crystal; system; functional; remark; change in adsorbate binding energy from the clean surface (positive = weakened, negative = strengthened) [eV]
MoCp(CO)2(NO) adsorbed on Mo(110) precovered with 4.6 O per nm²; A = 1.75 nm²; RPBE//rev-vdW-DF2; "the same calculation in rev-vdW-DF2 missed its lab check on clean surfaces; an adsorbed state may be short-lived; it may split as it lands"; 0.23
HCO/Ru(10-15) with 1.8 acac nm⁻² preadsorbed; 1.69 nm² cell, acac: acetylacetonate; rev-vdW-DF2; "this method missed its lab check on clean surfaces; the clean surface's cell may differ in width"; -0.09
C2H5 adsorbed on Ir(111) precovered with 2.5 Me-amd per nm²; 1.61 nm² cell, Me-amd: N,N'-dimethylacetamidinate; r2SCAN+rVV10//rev-vdW-DF2; "the same calculation in rev-vdW-DF2 missed its lab check on clean surfaces; the clean surface's cell may differ in width"; 0.05